Calculated properties

r2SCAN run on ZrSSe [P63mc], on the lattice of SnSSe finished: hole effective mass mh* harmonically averaged over directions = 0.386 m_e
HSE06 run on Be2Hg3S4Se [Imm2] (remark: doubtful: two programs disagree under PBEsol) finished: length of lattice vector c = 29.06 Å
HSE06 run on Cs2N3I [P4/mbm], on the lattice of Cs2N3Br finished: computed minimum vertical band gap = 5.268 eV, hole effective mass mh* harmonically averaged over directions = 1.087 m_e
SCAN+rVV10 run on YNaPb2S4 [P2/m] finished: mean atomic volume = 24 Å³ per atom
SOGGA run on PdAuSn6 [R-3] (remark: doubtful: it includes the strain energy of another functional's geometry) finished: ΔEf = -0.2 eV per atom
PBEsol run on CoMn2TiO6 [R3] finished: net spin moment = 0.4 μB per atom
AM05 run on CaO [Pm-3m] finished: computed minimum vertical band gap = 3.019 eV [observed: CaO (NaCl type, Fm-3m): smallest direct gap 6.88 eV (single crystal, 2 K, direct gap at X point)]
HSEsol run on Co2FeGa [Fm-3m] finished: C44 = 57.68 GPa, largest on-site spin moment = 3.178 μ_B, ν_VRH = 0.316, vL (polycrystal) = 4.898 km/s, isotropic aggregate VS = 2.539 km/s, elastic Debye temperature θD = 377.0 K